DD-RSH-CAM run on zinc blende aluminium antimonide, Bi on the Al site finished: minimum Bi–Sb interatomic distance in charge state +2 = 2.89 Å, displacement of Bi from the lattice site in charge state +2 = 0.12 Å
DD-RSH-CAM run on GaAlSb2 (P-4m2), Bi on Ga's site, an ordered alloy finished: minimum Bi–Sb interatomic distance in charge state +2 = 2.87 Å, displacement of Bi from the lattice site in charge state +2 = 0.02 Å, minimum Bi–Sb interatomic distance in charge state +1 = 2.92 Å, displacement of Bi from the lattice site in charge state +1 = 0.03 Å, minimum Bi–Sb interatomic distance in charge state 0 = 2.95 Å, displacement of Bi from the lattice site in charge state 0 = 0.10 Å